We ran PBEsol on Ta4FeCo (I422) (+1.5% shear strain between [110] and [001]) (remark: without LO-TO splitting) and found that its maximum zone-center phonon frequency (no LO-TO splitting) is 314 1/cm.
We ran PBEsol on Ag2CaSnCl6 (R3) and found that its G_Hill is 6.23 GPa, its E_Hill is 17.74 GPa, its C11 is 47.10 GPa, its C12 is 34.89 GPa and its C13 is 35.04 GPa.
We ran r2SCAN on CaAu₂Al (R3̄m, No. 166) and found that its ρλ figure of merit for basal-plane transport is 8.286 10⁻¹⁶ Ω m² and its (ρλ)_c is 26.57 10⁻¹⁶ Ω m².
When Y₂Au₂SO₃ (Pm, No. 6) is calculated with PBEsol (remark: doubtful: the cell and its end members may not have kept one structure), the YAuO₂–YAuS₂ mixing energy (R3̄m endmembers as reference) is 78.64 meV/atom.